crystal	symmetry	case	theory	remark	result
Ce2ZrO6	P-3m1	-	r2SCAN	-	density 6.85 g/cm3; energy above the convex hull of competing phases 46 meV atom⁻¹; cohesive energy of the solid 7.09 eV/atom
Mn4SnSb3	P-6m2, #187	-	r2SCAN with spin-orbit coupling in second variation	-	magnetic anisotropy energy density K calculated with the r²SCAN functional 0.49 MJ/m³; magnetocrystalline anisotropy energy per magnetic atom (r2SCAN) 0.130 meV; orbital moment mL of the most magnetic atom calculated with r²SCAN 0.020 μ_B
TaCo2RhH	P4/mmm, #123	double counting: fixed, kelvin: 600	PBEsol+DMFT at 600 K with a fixed double counting	-	smaller of the magnetic-ion shares of the valence and conduction band edge states in DMFT, taken as 0 when no gap exists or a wide band sets it 0.0 %
La3Mg	Pm-3m, #221	-	r2SCAN	-	formation energy from the elements -0.04 eV/atom
La3Ir5Si	C2/m	-	PBE	-	formation energy from the elements -0.77 eV/atom
Sr3Co3Te2O12	R3, #146	-	r2SCAN+U	-	formation energy from the elements -1.95 eV/atom
LiPrPtSn	P63mc	-	r2SCAN	-	volume per atom 21.7 Å^3/atom
Heusler HoAg2In	-	-	r2SCAN	4f moments left out	net magnetization 0.00 μ_B/atom
SrGdNiO4	I4mm, #107	-	r2SCAN	the magnetic order is undecided	maximum on-site magnetic moment 6.86 μ_B; magnetic polarization J 1.09 T; Fermi-level spin polarization magnitude 100 %; magnetic energy difference ΔE = E_other − EFM (lowest-energy other order) 1 meV per magnetic atom
Sc2Co	I4/mcm, #140	compare: mixture	BEEF-vdW against the same mixture	-	ΔE vs. competing-phase mixture (BEEF-vdW) 5 meV atom⁻¹
MgZn2-type KAu2	-	-	PBE	-	net magnetization 0.00 μ_B/atom
Tl3Fe3V2O11	P1, #1	-	r2SCAN	-	density 5.87 g/cm3; cohesive energy of the solid 4.99 eV/atom
LuZn4	I4/mmm	-	r2SCAN	-	G-modulus 25 GPa; Young's modulus of elasticity 68 GPa
ordered CuSe1.5S0.5	P21, #4	-	r2SCAN	-	G-modulus 30 GPa; Young's modulus of elasticity 80 GPa
EuAuSi	P-6m2, #187	-	r2SCAN	-	density 9.09 g/cm3; energy above the convex hull of competing phases 19 meV atom⁻¹; cohesive energy of the solid 4.18 eV/atom; DOS at EF 1.09 per eV per atom
NaLi2AlH6	R3, #146	-	r2SCAN	-	formation energy from the elements -0.31 eV/atom